Computed values

Task: estimate the HSE06 with spin-orbit coupling result for MgBeTe2 [I-42d].
Answer: HSE06 band gap including spin-orbit coupling 2.57 eV, HSE06 valence-band split-off gap Δso 0.954 eV, HSE06 spin splitting at the valence band maximum 0.000 meV, linear-in-k spin-splitting parameter of the valence band edge from HSE06 0.00 eV Å, Rashba character of the spin texture around the valence band maximum in HSE06 0.00 % and HSE06 spin-splitting energy ΔE at the CBM 0.000 meV